## low-cristobalite SiO$_2$(101) with 4.9 single silanol groups per square nanometre, reaction O-Hf(C5H5)(NMe2)2* + N2H4 → O-Hf(C5H5)(NMe2)(NHNH2)* + HNMe2 (co-reactant's ligand exchange; following O-H* + HfCp(NMe2)3 → O-Hf(C5H5)(NMe2)2* + HNMe2; the grafted Hf is bonded to one O of the surface), 1.63 nm² cell
r2SCAN+rVV10 results
zero-point energy correction to the activation energy from the adsorbed state: -0.04 eV
ZPE contribution to the saddle-point energy relative to the separated reactants: 0.06 eV
change in the pre-reaction adsorption energy on including ZPE: 0.10 eV
ZPE(separated products) − ZPE(separated reactants): 0.03 eV

## gallium zinc oxide (amorphous, 5 Ga per 1 Zn), O atom (bonded to 3 Ga; 3.50 Å from the defect) at an O vacancy (charge 0; the missing O was bonded to 3 Ga; nearest metals Ga at 1.5 Å, Ga at 1.7 Å, Ga at 2.9 Å, Ga at 3.0 Å and Zn at 3.5 Å)
LAK on r2SCAN geometries results
remark: such values missed their lab check; a learned potential made the glass
¹⁷O quadrupolar coupling constant C_Q: 6.30 MHz

## As vacancy near the interface of Al$_{0.25}$Ga$_{0.75}$As strained in-plane to the GaAs(001) lattice, 9.2 Å into the GaAs from interface 1, at a site bonded to 4 Ga
DFT-r2SCAN results
remark: one site in one model; one charge is only metastable; the same calculation in HSE06 missed its lab check
+3/+2 trap level above the GaAs valence band edge: -0.16 eV
+3/+1 trap level above the GaAs valence band edge: -0.28 eV
+2/+1 trap level above the GaAs valence band edge: -0.40 eV

## wurtzite GaN (P63mc), Al on Ga's site next to B on Ga's site, charge +1, spin 1/2, about Cs symmetry, nucleus: N with 1 Al at 1.89 Å and 2 Ga at 1.94 Å, with the most spin
PBEsol on HSE06 geometries results
isotropic ¹⁴N hfcc: 17.6 MHz
¹⁴N anisotropic hyperfine constant b (A∥ = a + 2b): 27.2 MHz
quadrupolar coupling constant C$_Q$ for nitrogen-14: 3.16 MHz
site spin magnetisation (Voronoi-cell integration): 0.597 electrons

## amorphous In-Ga-Zn oxide (In:Ga:Zn = 3:1:1), Zn atom (neighbours O at 1.89, 1.94, 1.96 and 2.06 Å; nearest metal In at 2.97 Å; 2.29 Å from the defect) at interstitial H (charge +1; as a hydroxyl; nearest metals Zn at 2.3 Å, Zn at 2.5 Å, In at 2.6 Å, In at 2.8 Å and In at 2.8 Å)
HSE06 on r2SCAN geometries results
remark: such values missed their lab check; a learned potential made the glass; includes a lasting rearrangement of the glass
⁶⁷Zn NMR quadrupolar coupling parameter C_Q: 32.6 MHz
quadrupolar asymmetry parameter η$_Q$: 0.64

## gallium zinc oxide (amorphous, 1 Ga per 5 Zn), H atom (neighbours Zn at 1.69 Å (which has 3 O), Zn at 2.02 Å (4 O); nearest O at 2.61 and 2.69 Å) at interstitial H (charge -1; as H on metal; nearest metals Zn at 1.7 Å, Zn at 2.0 Å, Zn at 2.4 Å, Zn at 2.5 Å and Zn at 2.9 Å)
LAK on r2SCAN geometries results
remark: such values missed their lab check, which had only other elements; a learned potential made the glass; usually not the lowest form at this charge
²H QCC (C_Q): 0.040 MHz
quadrupolar asymmetry parameter η$_Q$: 0.12

## 4H-SiC (P63mc), N on C's site next to N on C's site, in its lowest form at each charge
DFT-r2SCAN results
remark: not checked against measurements
lowest eigenvalue of the elastic dipole tensor in charge state 0 (positive for lattice expansion): -8.0 eV
P$_2$ (q = 0), elastic dipole tensor eigenvalue with P$_1$ ≤ P$_2$ ≤ P$_3$ (positive for expansion): -3.9 eV
highest principal component of the elastic dipole tensor, P$_{max}$ (charge state 0, positive for expansion of the host): 8.9 eV

## AlN, pair made of Y on the Al site and C on the N site, charge 0, spin 1/2, about C3v symmetry, nucleus: Al with 4 N at 1.88 to 1.89 Å, 4.19 Å from the atom with the most spin, mean of 6 alike
DD-PBE0 on HSE06 geometries results
remark: the isotropic part lacks core polarization
²⁷Al isotropic hyperfine coupling constant: 0.78 MHz
b(²⁷Al) = (A$_∥$ − A$_{iso}$)/2: 0.50 MHz